Calculated properties

* adsorbate-free Cu(111) surface, ordered monolayer of the carboxylic acid C11H5F17O2 (R-COOH → RCOO* + ½ H2, R = 1H,1H,2H,2H-perfluorodecyl), 3.04 molecules/nm², 1 per cell: BEEF-vdW on rev-vdW-DF2 geometries (remark: this kind of calculation missed its lab check; such changes were mostly too negative) work function change upon coating 1.03 eV
* bare α-Al2O3(0001), ordered monolayer of the thiol C6H5F9S (R-SH → RS* + H*, R = 1H,1H,2H,2H-perfluorohexyl, H* on a surface anion), 2.04 molecules per nm², 2 per cell: optB88-vdW on rev-vdW-DF2 geometries (remark: this kind of calculation missed its lab check; such changes were mostly too negative) Φ_coated − Φ_uncoated (step in E_vac at zero band bending) 0.18 eV
* α-quartz SiO2(0001) with 9.7 geminal silanols per nm², ordered monolayer of the aminosilane C16H21NSi (O-H* + R-SiMe2(NMe2) → O-SiMe2R* + HNMe2, R = biphenyl-4-yl), 3.25 molecules per nm², 2 per cell: optB88-vdW on rev-vdW-DF2 geometries (remark: this kind of calculation missed its lab check; such changes were mostly too negative) Φ_coated − Φ_uncoated (step in E_vac at zero band bending) -1.58 eV
* HfO2(001) (monoclinic, clean surface), ordered monolayer of the phosphonic acid C4H11O3P (R-PO(OH)2 → RPO3H* + H*, R = butyl, H* on a surface anion), 3.79 molecules/nm², 1 per cell: optB88-vdW on rev-vdW-DF2 geometries (remark: this kind of calculation missed its lab check; such changes were mostly too negative; includes a rearrangement of the surface) Φ_coated − Φ_uncoated (step in E_vac at zero band bending) -1.59 eV
* bare W(110), ordered monolayer of the sulfonic acid C6H6O3S (R-SO3H → RSO3* + ½ H2, R = phenyl), 4.72 molecules per nm², 2 per cell: r²SCAN+rVV10 on rev-vdW-DF2 geometries (remark: this kind of calculation missed its lab check; such changes were mostly too negative) work function change upon coating -3.45 eV
* bare anatase TiO2(101), ordered monolayer of the carboxylic acid C7H6O2 (R-COOH → RCOO* + H*, R = phenyl, H* on a surface anion), 5.17 molecules per nm², 2 per cell: optB88-vdW on rev-vdW-DF2 geometries (remark: this kind of calculation missed its lab check; such changes were mostly too negative; protons moved, so the layer isn't quite the equation's product) Φ_coated − Φ_uncoated (step in E_vac at zero band bending) -2.14 eV
* bare Ru(0001), ordered monolayer of the carboxylic acid C13H23F3O2 (R-COOH → RCOO* + ½ H2, R = 12,12,12-trifluorododecyl), 3.97 molecules per nm², 1 per cell: optB88-vdW on rev-vdW-DF2 geometries (remark: this kind of calculation missed its lab check; such changes were mostly too negative; noisy by about 0.05 eV) work function change upon coating -0.55 eV
* adsorbate-free Mo(110) surface, ordered monolayer of the thiol C6H5F9S (R-SH → RS* + ½ H2, R = 1H,1H,2H,2H-perfluorohexyl), 2.86 molecules/nm², 1 per cell: optB88-vdW on rev-vdW-DF2 geometries (remark: this kind of calculation missed its lab check; such changes were mostly too negative; noisy by about 0.05 eV) work function change upon coating -0.14 eV
* adsorbate-free Co(0001) surface, ordered monolayer of the alkyne C14H26 (R-C≡CH → RCC* + ½ H2, R = dodecyl), 5.44 molecules/nm², 2 per cell: optB88-vdW on rev-vdW-DF2 geometries (remark: this kind of calculation missed its lab check; such changes were mostly too negative; noisy by about 0.05 eV) work function change upon coating -1.41 eV
* adsorbate-free Ag(111) surface, ordered monolayer of the carboxylic acid C9H18O2 (R-COOH → RCOO* + ½ H2, R = octyl), 5.56 molecules/nm², 2 per cell: BEEF-vdW on rev-vdW-DF2 geometries (remark: this kind of calculation missed its lab check; such changes were mostly too negative) work function change upon coating -0.06 eV
* unmodified TiN (100) surface, ordered monolayer of the phosphonic acid C12H27O3P (R-PO(OH)2 → RPO3* + H2, R = dodecyl), 3.2 molecules/nm², 2 per cell: r²SCAN+rVV10 on rev-vdW-DF2 geometries (remark: this kind of calculation missed its lab check; such changes were mostly too negative) work function change upon coating 0.91 eV
* bare monoclinic WO3(001), ordered monolayer of the thiol C12H23F3S (R-SH → RS* + H*, R = 12,12,12-trifluorododecyl, H* on a surface anion), 1.84 molecules per nm², 1 per cell: optB88-vdW on rev-vdW-DF2 geometries (remark: this kind of calculation missed its lab check; such changes were mostly too negative; protons moved, so the layer isn't quite the equation's product) Φ_coated − Φ_uncoated (step in E_vac at zero band bending) -1.07 eV